Calculated properties

Q: What does DFT (LDA) give for a (010) film of MgZn2S3 (about 12 Å thick ({110} on the underlying cubic axes), with Te for the outermost S)?
A: The mean distance to the nearest neighbour is 2.342 Å, the height between the outermost atoms is 10.83 Å and the distance from a replaced site to the nearest atom of the rest of the film is 2.505 Å.

Q: What does DFT-PBE give for the anatase-type zirconium dioxide(001) surface (I41/amd) (t_film = 10.8 Å)?
A: The mean distance to the nearest neighbour is 2.084 Å, the distance between the film's outermost nuclei is 9.101 Å and the shortest distance between two atoms is 2.078 Å.